Calculated properties

bare monoclinic-phase HfO2 (-111) substrate, surface Hf atom (bonded to 6 O, and to O of the adsorbate; 1.2 Å below the adsorbate-free surface's top heavy atom) beside reacted tBuOH (split into C4H9O (on Hf) and H (on O)), coverage 0.76 per nm² by r2SCAN on r2SCAN+rVV10 geometries (remark: other products may be lower) → atoms-in-molecules (AIM) charge on Hf in the ground state 2.63 e, q_Bader(Hf) with the core hole (hole charge included) 2.77 e